First-principles data

MoO2Br2(ads) → MoO2Br(ads) + Br(ads) on Mo(110) at a H precoverage of 10.7 nm⁻² (simulation cell of 1.12 nm² in the surface plane) was studied in harmonic transition-state theory on r²SCAN+rVV10//rev-vdW-DF2 (remark: the same calculation in rev-vdW-DF2 missed its lab check on clean surfaces' barriers; it may split as it lands; the layer rearranges into a higher form than its reference, and a lower one may exist; may be too fast, as any rise to the separated fragments isn't counted), where its log10 of the forward rate constant in s⁻¹ (200 °C) equals 10.4, its log10 of the forward rate constant in s⁻¹ (300 °C) equals 10.9 and its log10 of the forward rate constant in s⁻¹ (400 °C) equals 11.1.
the surface reaction SiCl3CH3* → SiCl2CH3* + Cl* on the Si-terminated IrSi(011) surface (axes b < a < c) was studied in harmonic transition-state theory on optB88-vdW//rev-vdW-DF2 (remark: the same calculation in rev-vdW-DF2 missed its lab check on barriers; further bonds break past the saddle), where its log10 of the forward rate constant in s⁻¹ (200 °C) equals 2.1, its log10 of the forward rate constant in s⁻¹ (300 °C) equals 3.8, its log10 of the forward rate constant in s⁻¹ (400 °C) equals 5.0, its log10 of the backward rate constant in s⁻¹ (300 °C, per site at unit coverages) equals -8.1 and its log10 of the reaction probability per collision from the gas (300 °C) equals -7.6.
Within harmonic transition-state theory on r²SCAN+rVV10//rev-vdW-DF2, C4* (star) → CCC* + C* on Mo3Si(110) (Si-terminated) (star-C4: three bare carbon atoms around a fourth) (remark: the same calculation in rev-vdW-DF2 missed its lab check on barriers; the surface itself rearranges) is found to have a log10 of the forward rate constant in s⁻¹ (200 °C) of 10.7, a log10 of the forward rate constant in s⁻¹ (300 °C) of 11.1, a log10 of the forward rate constant in s⁻¹ (400 °C) of 11.5 and a log10 of the backward rate constant in s⁻¹ (300 °C, per site at unit coverages) of 5.7.
the CH3C(CH2)C(CH3)CH2O* + O* → CH3C(CH2)C(CH3)CHO* + OH* step on the (10-15) surface of Ru was studied in harmonic transition-state theory on r²SCAN+rVV10//rev-vdW-DF2 (remark: the same calculation in rev-vdW-DF2 missed its lab check on barriers), where its log10 of the forward rate constant in s⁻¹ (200 °C, per site at unit coverages) equals -4.3, its log10 of the forward rate constant in s⁻¹ (300 °C, per site at unit coverages) equals -1.3, its log10 of the forward rate constant in s⁻¹ (400 °C, per site at unit coverages) equals 0.8 and its log10 of the backward rate constant in s⁻¹ (300 °C, per site at unit coverages) equals -5.9.